cubic V<sub>2</sub>Pd in Fd-3m, cubic by DFT (PBEsol) → B<sub>0</sub> 196 GPa
ScHfRuNi in F-43m by DFT (PBEsol) → B<sub>0</sub> 164 GPa
monoclinic WMo<sub>2</sub>C<sub>3</sub> in Cm, monoclinic by DFT (PBEsol) → B<sub>0</sub> 385 GPa
tetragonal TiAlC in P4/nmm, tetragonal by DFT (PBEsol) → B<sub>0</sub> 157 GPa
tetragonal MgCd<sub>2</sub>HgS<sub>4</sub> in I-42m, tetragonal by PET-OMAD-S (machine-learned potential) → B<sub>0</sub> 58 GPa
trigonal Mn<sub>2</sub>Fe<sub>7</sub> in P-31m, trigonal by DFT (PBEsol) (remark: not the ground state; doubtful) → B<sub>0</sub> 319 GPa
trigonal Cs<sub>6</sub>OPo<sub>2</sub> in P-3m1, trigonal by DFT (PBEsol) → B<sub>0</sub> 13 GPa
LiCuZn2 in P63/mmc by DFT (PBEsol) → B<sub>0</sub> 71 GPa
orthorhombic In<sub>3</sub>AlSbAs<sub>3</sub> in Amm2, orthorhombic by PET-OMat-S (machine-learned potential) → B<sub>0</sub> 49 GPa
tetragonal Cs<sub>2</sub>NbOF<sub>5</sub> in I4mm, tetragonal by MACE-MPA-0 (machine-learned potential) → B<sub>0</sub> 12 GPa
cubic Pd<sub>3</sub>In in Pm-3m, cubic by PET-OMAD-S (machine-learned potential) → B<sub>0</sub> 157 GPa
tetragonal SiSe<sub>2</sub> (silicon diselenide) in I-42d, tetragonal by PET-OMAD-S (machine-learned potential) → B<sub>0</sub> 21 GPa
orthorhombic Rh<sub>2</sub>Zr<sub>3</sub>Cd in Fmmm, orthorhombic by HSE06 hybrid DFT → B<sub>0</sub> 123 GPa
orthorhombic Mg<sub>2</sub>IrCuN<sub>2</sub> in Pmmm, orthorhombic by MACE-MPA-0 (machine-learned potential) → B<sub>0</sub> 129 GPa
monoclinic LaGaAl in C2/m, monoclinic by DFT (PBEsol) → B<sub>0</sub> 68 GPa
triclinic KCdSbI<sub>5</sub>Br in P1, triclinic by PET-MAD-S 1.6+D3(BJ) (machine-learned potential) → B<sub>0</sub> 12 GPa